DFT results

| formula | symmetry | system | method | remark | result | experiment |
|---|---|---|---|---|---|---|
| CoNi<sub>2</sub>Sn<sub>4</sub> | C2/m, #12 | - | Eliashberg theory (on r2SCAN's linear response, with PBEsol's spin-orbit correction) | - | Sommerfeld coefficient γ in r2SCAN, with any correction for spin-orbit coupling 11.60 mJ/(mol K²); superconducting temperature by anisotropic Eliashberg theory in r2SCAN, with any correction for spin-orbit coupling 0.2 K; electron-phonon coupling λ in r2SCAN, with any correction for spin-orbit coupling 0.37; superconducting temperature by isotropic Eliashberg theory in r2SCAN, with any correction for spin-orbit coupling 0.1 K; London penetration depth without defects in r2SCAN, with any correction for spin-orbit coupling 50 nm; coherence length without defects in r2SCAN, with any correction for spin-orbit coupling 4170 nm | - |
| sulphotsumoite (Bi<sub>3</sub>Te<sub>2</sub>S) | - | - | r2SCAN+rVV10 | - | shear modulus 19 GPa; Young's modulus 47 GPa | - |
| PbHg2O4 | Pbam | temperature: 300 | r²SCAN | without scattering by electrons | lattice thermal conductivity in its best direction at 300 K by the Boltzmann equation in r2SCAN 2.71 W/(m K); mean lattice thermal conductivity with one isotope of each element at 300 K by the Boltzmann equation in r2SCAN 1.96 W/(m K); lattice thermal conductivity along a at 300 K by the Boltzmann equation in r2SCAN 1.56 W/(m K); lattice thermal conductivity along b at 300 K by the Boltzmann equation in r2SCAN 1.60 W/(m K); lattice thermal conductivity along c at 300 K by the Boltzmann equation in r2SCAN 2.71 W/(m K) | - |
| Al<sub>4</sub>SiC<sub>4</sub> | P6<sub>3</sub>mc, #186 | - | r²SCAN | - | density 3.03 g/cm³; energy above competing phases 51 meV/atom; cohesive energy 5.69 eV/atom | density 3.03 g/cm³ (hexagonal) |
| La<sub>5</sub>In<sub>2</sub>Te<sub>2</sub> | Cmce, #64 | - | r2SCAN+rVV10 | - | width of the hyperbolic range of photon energy 0.00 eV; chroma C* 12; lightness L* 71; redness a* 0.00; yellowness b* 12; least plasma energy over polarisations 1.36 eV | - |
| Ba<sub>2</sub>TbWO<sub>6</sub> (111) | Fm-3m, #225 | - | r²SCAN | - | surface energy 1.26 J/m2 | - |
| Hf4ZrC5 | I4/m | - | r²SCAN | - | product of λ and the phonons' mean square energy in r2SCAN 495 meV²; logarithmic mean energy of the phonons that couple in r2SCAN 39.0 meV | - |
| Ag<sub>2</sub>HgSiSe<sub>2</sub>S<sub>2</sub> (20-1) | C2, #5 | - | r2SCAN+rVV10 | perhaps lowered by a distortion | surface energy 0.46 J/m2 | - |